Calculated properties

When BaSrAg2P2 [P-3m1] is calculated with N12, the second-order elastic constant C33 is 76.22 GPa, the second-order elastic constant C44 is 34.70 GPa, the Voigt-Reuss-Hill Poisson ratio ν_VRH is 0.236, the longitudinal wave velocity of the polycrystalline aggregate is 4.347 km/s, the transverse wave speed c_T in a polycrystalline solid is 2.557 km/s and the Debye temperature (elastic) is 294.3 K. We ran HISS on LaMgAg₂In₂ [P-3m1] and found that its second-order elastic constant C33 is 72.02 GPa, its second-order elastic constant C44 is 24.76 GPa, its Voigt-Reuss-Hill Poisson ratio ν_VRH is 0.317, its longitudinal wave velocity of the polycrystalline aggregate is 3.707 km/s, its transverse wave speed c_T in a polycrystalline solid is 1.918 km/s and its Debye temperature (elastic) is 221.3 K. When TlPbGaBr6 [P3] is calculated with DFT (PBEsol), the second-order elastic constant C33 is 5.53 GPa, the second-order elastic constant C44 is 5.00 GPa, the Voigt-Reuss-Hill Poisson ratio ν_VRH is 0.218, the longitudinal wave velocity of the polycrystalline aggregate is 1.630 km/s, the transverse wave speed c_T in a polycrystalline solid is 0.979 km/s and the Debye temperature (elastic) is 101.4 K. We ran rVV10 on Zr2PtS4Se2 [P3m1] and found that its second-order elastic constant C33 is 41.09 GPa, its second-order elastic constant C44 is 12.35 GPa and its Voigt-Reuss-Hill Poisson ratio ν_VRH is 0.244. We ran DFT (PBEsol) on LaSc₂In₃N₆ [P3m1] and found that its second-order elastic constant C33 is 331.3 GPa, its second-order elastic constant C44 is 77.16 GPa, its Voigt-Reuss-Hill Poisson ratio ν_VRH is 0.282, its longitudinal wave velocity of the polycrystalline aggregate is 6.434 km/s, its transverse wave speed c_T in a polycrystalline solid is 3.545 km/s and its Debye temperature (elastic) is 501.9 K. We ran rVV10 on HfSnTe₄ [P3m1] and found that its second-order elastic constant C33 is 30.15 GPa, its second-order elastic constant C44 is 4.62 GPa and its Voigt-Reuss-Hill Poisson ratio ν_VRH is 0.347. We ran DFT (PBEsol) on Z-phase TaCrN [P4/nmm] and found that its second-order elastic constant C33 is 557.4 GPa, its second-order elastic constant C44 is 137.7 GPa, its Voigt-Reuss-Hill Poisson ratio ν_VRH is 0.257, its longitudinal wave velocity of the polycrystalline aggregate is 6.765 km/s, its transverse wave speed c_T in a polycrystalline solid is 3.871 km/s and its Debye temperature (elastic) is 578.2 K. We ran HSE06 hybrid DFT on HfZr₂Al [P4/mmm] and found that its second-order elastic constant C33 is 163.9 GPa, its second-order elastic constant C44 is 87.05 GPa, its Voigt-Reuss-Hill Poisson ratio ν_VRH is 0.244, its longitudinal wave velocity of the polycrystalline aggregate is 4.964 km/s, its transverse wave speed c_T in a polycrystalline solid is 2.888 km/s and its Debye temperature (elastic) is 347.2 K. We ran DFT (PBEsol) on Mg4La [I4/m] and found that its second-order elastic constant C33 is 78.55 GPa, its second-order elastic constant C44 is 22.74 GPa, its intraband plasma frequency ω_p (isotropic average) is 3.155 eV, its free-carrier plasma energy in the ab plane is 3.025 eV, its unscreened plasma frequency along c is 3.400 eV and its ρ_0λ averaged over transport directions is 21.96 10⁻¹⁶ Ω m². We ran DFT (PBEsol) on Hf2Ti2Al3 [P6/mmm] and found that its second-order elastic constant C33 is 234.7 GPa, its second-order elastic constant C44 is 93.23 GPa, its Voigt-Reuss-Hill Poisson ratio ν_VRH is 0.198, its longitudinal wave velocity of the polycrystalline aggregate is 5.785 km/s, its transverse wave speed c_T in a polycrystalline solid is 3.549 km/s and its Debye temperature (elastic) is 451.4 K. When Rb₂Ba₂BiSb [P-4m2] is calculated with DFT (PBEsol), the second-order elastic constant C33 is 32.65 GPa, the second-order elastic constant C44 is 6.56 GPa, the Voigt-Reuss-Hill Poisson ratio ν_VRH is 0.314, the longitudinal wave velocity of the polycrystalline aggregate is 2.566 km/s, the transverse wave speed c_T in a polycrystalline solid is 1.336 km/s and the Debye temperature (elastic) is 122.1 K. We ran DFT (PBEsol) on SrPd2In [P63/mmc] and found that its second-order elastic constant C33 is 52.85 GPa, its second-order elastic constant C44 is 17.98 GPa, its Voigt-Reuss-Hill Poisson ratio ν_VRH is 0.278, its longitudinal wave velocity of the polycrystalline aggregate is 3.336 km/s, its transverse wave speed c_T in a polycrystalline solid is 1.850 km/s and its Debye temperature (elastic) is 215.9 K. When NaCaScF₆ [P3] is calculated with DFT (PBEsol), the second-order elastic constant C33 is 129.2 GPa, the second-order elastic constant C44 is 50.55 GPa, the Voigt-Reuss-Hill Poisson ratio ν_VRH is 0.280, the longitudinal wave velocity of the polycrystalline aggregate is 6.437 km/s, the transverse wave speed c_T in a polycrystalline solid is 3.561 km/s and the Debye temperature (elastic) is 529.0 K. As measured, Bi2O2Se (I4/mmm) has a Poisson's ratio of 0.36, a longitudinal speed of sound of 3541 m/s and a transverse speed of sound of 1637 m/s, or 1.637 km/s. When bismuth oxyselenide [I4/mmm] is calculated with r2SCAN meta-GGA, the second-order elastic constant C33 is 128.3 GPa, the second-order elastic constant C44 is 9.52 GPa, the Voigt-Reuss-Hill Poisson ratio ν_VRH is 0.357, the longitudinal wave velocity of the polycrystalline aggregate is 3.623 km/s, the transverse wave speed c_T in a polycrystalline solid is 1.707 km/s and the Debye temperature (elastic) is 215.7 K. When Hf2NbC3 [P-3m1] is calculated with DFT (PBEsol), the second-order elastic constant C33 is 516.8 GPa, the second-order elastic constant C44 is 222.7 GPa, the intraband plasma frequency ω_p (isotropic average) is 4.741 eV, the free-carrier plasma energy in the ab plane is 4.699 eV, the unscreened plasma frequency along c is 4.824 eV and the ρ_0λ averaged over transport directions is 13.82 10⁻¹⁶ Ω m². When Sc₂SeTe₂ [R-3m] is calculated with r²SCAN+rVV10, the second-order elastic constant C33 is 44.76 GPa, the second-order elastic constant C44 is 14.54 GPa and the Voigt-Reuss-Hill Poisson ratio ν_VRH is 0.221.